Simulation summary

indium gallium oxide (amorphous, 1 In per 1 Ga), Ga atom (neighbours O at 1.83, 1.83 and 1.86 Å; H at 1.56 Å; nearest metal Ga at 3.13 Å; 1.56 Å from the defect) at an O vacancy holding one H (charge +1; as H on metal; the missing O was bonded to 2 In and 2 Ga; nearest metals Ga at 1.6 Å, In at 2.2 Å, In at 2.3 Å, Ga at 2.6 Å and Ga at 3.6 Å)
functional: HSE06 ΔSCF on r2SCAN geometries
remark: not checked against measurements; a learned potential made the glass; without the cell's charged background, about 0.2 eV higher per unit of positive charge
EB(Ga 2p) − ⟨EB(Ga 2p, defect-free film)⟩: 0.04 eV

wurtzite AlN (space group P63mc), Y on Al's site next to a vacancy of N, charge -2, spin 1/2, about Cs symmetry, nucleus: Al with 3 N at 1.93 to 1.99 Å, 2.84 Å from the atom with the most spin, mean of 2 alike
functional: HSE06
²⁷Al CQ: -7.13 MHz
nuclear quadrupole coupling asymmetry η: 0.31
net spin within the atom's Voronoi cell: 0.168 electrons
net s-electron spin within the atom's projector augmented-wave sphere: 0.033 electrons
PAW-sphere p spin population of the atom: 0.034 electrons
integrated d spin density inside the atomic PAW sphere: 0.004 electrons

Ge dangling bond backed by Si_2Ge, with added Cl, in the interface region of SiO2 on a strain-relaxed Si0.5Ge0.5(001) substrate, distance from interface 1 into the Si0.5Ge0.5: 1.4 Å
functional: HSE06
remark: one site in one model
M_tot (spin) for charge state 0: 0.00 Bohr magnetons
shortest bond length of the Cl atom, to Ge, charge state 0: 2.192 Å
IAO charge of the Cl atom, charge state 0: -0.28 e

freestanding (001)-oriented antipolar Pbca HfO2 thin film with a thickness of 6 cation layers, orientation given for a 10.0 × 5.2 × 5.0 Å bulk cell, uncapped, gadolinium doping in the outermost cation plane, 2 Gd in place of Hf with 1 oxygen vacancy per 52 Å² cell
functional: r2SCAN+rVV10
remark: not checked against measurements
mean CN_eff(Gd): 5.35
mean distance from Gd to its bonded neighbours: 2.248 Å
mean net atomic charge of Gd from Bader analysis: 2.09 e
shortest Gd–Gd distance: 5.92 Å
shortest Gd–V_O distance: 2.19 Å
average change in host bond vectors far from the dopant sites: 0.01 Å

near-interfacial oxygen vacancy in the SiO2/GaN(1-100) system, 0.7 Å into the amorphous SiO2 from interface 1, total charge +2, reaction: H in the O vacancy + H on a nearby anion → the vacancy + H2
functional: r2SCAN + harmonic transition-state theory
remark: one path at one site in one model; the H2 is bound to the site; only H's modes are counted, with one too many at the saddle; no tunnelling; not checked against measurements
forward kinetic isotope effect, kH/kD, at 125 °C: 1.3
forward kinetic isotope effect, kH/kD, at 400 °C: 1.2
KIE (kH/kD) of the reverse reaction at 125 °C: 0.7
KIE (kH/kD) of the reverse reaction at 400 °C: 0.8

cubic diamond (C), Mg-O pair (Mg_C–O_C), charge 0, spin 1, about Cs symmetry, nucleus: C with 4 C at 1.53 to 1.55 Å, 2.32 Å from the atom with the most spin, mean of 2 alike
functional: HSE06
remark: the ground state is unsure
isotropic HFCC for ¹³C: 21.7 MHz
dipolar part of the ¹³C hyperfine interaction, (A∥ − A_iso)/2: 2.63 MHz
net spin within the atom's Voronoi cell: 0.043 electrons
net s-electron spin within the atom's projector augmented-wave sphere: 0.006 electrons
PAW-sphere p spin population of the atom: 0.024 electrons

diamond-cubic Ge (space group Fd-3m), interstitial F next to interstitial F, at the measured lattice, charge 0, C2h symmetry, local vibrational mode: the highest of 4, shared by the defect's F and F
functional: r2SCAN
remark: the cell may be too small
mode kinetic energy fraction on one of the two defect F atoms: 0.49
proportion of the vibrational mode's kinetic energy carried by the other atom of the defect's F pair: 0.49
angle between ⟨111⟩ and the displacement of the other of the two F atoms in the defect: 20 degrees

Si2CN4 (space group Aea2, orthorhombic), Pd interstitial defect (Pd_i)
functional: HSE06
closest palladium–nitrogen distance, charge state +2: 2.07 Å
closest palladium–nitrogen distance, charge state +1: 2.20 Å
closest palladium–carbon distance, charge state 0: 2.08 Å
closest palladium–carbon distance, charge state -1: 2.03 Å
closest palladium–carbon distance, charge state -2: 2.03 Å

hydroxylated monoclinic HfO2(-111), with 2.3 terminal OH and 2.3 bridging OH per nm², reaction CoCp(CO)2 → Co(C5H5)(CO)* + CO (neutral ligand's displacement), 1.31 nm² cell
functional: rev-vdW-DF2//r2SCAN+rVV10
remark: not checked against measurements; a spin crossing wasn't calculated; the barrier may be largely the molecule's release from another site
maximum uphill energy along the full pathway through desorption, from any state to any later one: 1.71 eV

am-Ga2O3, Ga atom (neighbours O at 1.85, 1.86, 1.92 and 1.96 Å; nearest metal Ga at 3.03 Å; 3.26 Å from the defect) at interstitial H (charge +1; as a hydroxyl; nearest metals Ga at 2.4 Å, Ga at 2.5 Å, Ga at 2.8 Å, Ga at 3.0 Å and Ga at 3.1 Å)
functional: r2SCAN
remark: such values missed their lab check; a learned potential made the glass; includes a lasting rearrangement of the glass
⁷¹Ga quadrupolar coupling constant C_Q: 15.6 MHz
asymmetry parameter of the nuclear quadrupole interaction: 0.62

hydroxylated hexagonal La2O3(0001) with 10.0 × 10¹⁴ OH per cm², band of the bend of OH bonded to two La (mixed with the bend of OH bonded to three La; one mode per cell) at the reacting site after the step O-H* + HfCl4 → O-HfCl3* + HCl, cell area 1.2 nm²
functional: PBEsol
remark: not checked against measurements; one of several forms of this termination; the product may have lower forms; less sure, as it couples to atoms that were held
surface-normal component of the infrared intensity per cell: 5.0 km/mol

α-cristobalite SiO2(101) with 4.9 NH2 per nm², C atom (in C6H18N3Zr; bonded to 3 H and N; one of 6 alike) of the adsorbed product of the step N-H* + Zr(NMe2)4 → N-Zr(NMe2)3* + HNMe2, coverage 0.61 per nm²
functional: HSE06 ΔSCF on r2SCAN+rVV10 geometries
remark: its lab check passed, but had no case like this; one of several forms of this termination; the surface is metastable, as it has a lower form; the product may have lower forms
C 1s binding energy (referenced to the vacuum level of the adsorbate-free surface, calibrated to one measured line): 289.76 eV

a-In–Ga–Zn–O with cation ratio In:Ga:Zn = 2:1:3, In atom (with a share of the trapped electrons; neighbours O at 2.12, 2.18 and 2.23 Å; nearest metal In at 3.05 Å; 3.04 Å from the defect) at an O vacancy holding one H (charge -1; as H on metal; the missing O was bonded to 2 In and 2 Zn; nearest metals Zn at 1.8 Å, Zn at 1.9 Å, In at 2.4 Å, In at 3.1 Å and Zn at 3.5 Å)
functional: r2SCAN
remark: not checked against measurements; a learned potential made the glass; the structure isn't a minimum in HSE06; it may ionize in a larger cell; metals trap two of the electrons, and in HSE06 such forms are almost never as stable as charge +1; without the cell's charged background, about 0.2 eV higher per unit of positive charge; with the core hole its sign may differ
In 1s binding energy shift without final-state effects, relative to the In average in the defect-free film: 0.36 eV
ΔEB(In 1s, initial state) with respect to the same site in the defect-free cell: 0.08 eV

monoclinic ZrO2 (space group P2_1/c, monoclinic), Ca-F pair (Ca_Zr–F_i), defect charge of -3
functional: r2SCAN
Bader charge of one O atom 2.0 Å from the defect center: -1.28 e
Bader charge of one O atom 2.1 Å from the defect center: -1.27 e
Bader charge of one O atom 2.6 Å from the defect center: -1.36 e
Bader charge of one O atom 2.7 Å from the defect center: -1.29 e
Bader charge of one Zr atom 2.8 Å from the defect center: 2.64 e
avg. Bader charge (2 O sites, 3.0 Å from defect center): -1.30 e

reconstructed NH2,NH-terminated amorphous Si3N4 after addition of HF at 5.2 per nm², recoil ejection of NH3 from the surface, 0 K, 1.16 nm² cell, kick of NH3 as one unit along the outward surface normal, not covalently bound, N 2.21 Å beneath the topmost atom
functional: r2SCAN molecular dynamics
remark: not checked against measurements; may be off, as the trajectory didn't conserve energy well; a learned potential made the glass; the threshold for a recoil of one of its atoms alone could be quite different
min. recoil energy required for ejection: 0.560 eV
minimum recoil energy for ejection over the removal energy at frozen geometry: 1.15

4H-SiC, Al-Cl pair (Al_Si–Cl_C), 4H polytype, charge -1, spin 1/2, on the hexagonal site of C and the quasi-cubic site of Si, about C1 symmetry, nucleus: Si with 3 C at 1.83 to 1.84 Å, 1 Cl at 2.47 Å and 1 Si at 2.63 Å, with the most spin
functional: DD-PBE0 on HSE06 geometries
remark: the isotropic part lacks core polarization
isotropic ²⁹Si hyperfine parameter A_iso: -120 MHz
²⁹Si anisotropic HFCC A_aniso (A∥ = A_iso + 2A_aniso): -43.8 MHz